Q: What does DFT (PBEsol) give for Pd3Co2CuIn6 (R-3)?
A: The lowest optical phonon at the zone centre (negative if imaginary) is 43.81 cm⁻¹.

Q: What does r2SCAN meta-GGA give for Ga2Se2Te (I41md) (+1.5% biaxial strain in the (100) plane)?
A: The calculated smallest direct gap is 2.094 eV.

Q: What does r²SCAN-L give for Sr2Ge3Al (P-6m2) (remark: doubtful)?
A: The density of states within about 0.2 eV of the Fermi level is 0.430 states/eV per atom.

Task: estimate the rVV10 result for Ca4ClF3At4 (I-42m).
Answer: hole mass (harmonic mean over directions) 0.756 m_e, shear modulus (Hill average) 13.23 GPa, Young's modulus (Hill average) 33.97 GPa, highest zone-centre vibration of the computed cell 308.4 cm⁻¹ and Poisson's ratio (Hill average) 0.284

Q: What does rSCAN give for Hf4BN (Cmmm) (remark: doubtful: it includes the strain energy of another functional's geometry)?
A: The formation energy is -0.90 eV/atom.

Task: estimate the PET-OMAD-S (machine-learned potential) result for CdHfO3 (R-3) ((10-10) plane strained biaxially by +0.8%).
Answer: energy relative to the unstrained cell 0.962 meV/atom and mean in-plane stress, positive in tension 1.468 GPa

Task: estimate the HSE06 hybrid DFT result for TiGeO4 (Cmmm) (uniaxially strained by -1.5% along [001]).
Answer: calculated band gap 2.92 eV

Q: What does AM05 give for ZrTa2Ge2Si4 (C222)?
A: The calculated band gap is 0.00 eV.

Task: estimate the PBEsol+D3(BJ) result for Zn4Se3Te (P3m1).
Answer: calculated smallest direct gap 0.431 eV

Q: What does DFT (PBEsol) give for K2H2Te (C2/c)?
A: The calculated band gap is 3.30 eV.

Q: What does optB86b-vdW give for ScRhNi2 (P4/mmm)?
A: The density of states within about 0.4 eV of the Fermi level is 1.097 states/eV per atom, the spin polarisation near the Fermi level is -15.71 % and the largest spin moment on one atom is 0.319 μB.

Task: estimate the Stillinger-Weber (force field) result for Cd3HgZn2Te6 (Cm) ((100) plane strained biaxially by +1%).
Answer: lowest optical phonon at the zone centre (negative if imaginary) 44.00 cm⁻¹

Task: estimate the DFT-LDA result for CsAs (Cmcm) (remark: doubtful: the k-mesh, or the interpolation on it, may be too coarse).
Answer: mean Fermi velocity 3.498 10⁵ m/s

Task: estimate the mBEEF result for MgCdHgZnO4 (Cm) (remark: doubtful: it includes the strain energy of another functional's geometry).
Answer: formation energy -1.46 eV/atom

Task: estimate the r2SCAN meta-GGA result for Ba2SeTe (R-3m) (on the lattice of Pb2SeTe).
Answer: calculated smallest direct gap 1.756 eV

Task: estimate the WC result for Al4PAs3 (Pmm2).
Answer: calculated band gap 1.20 eV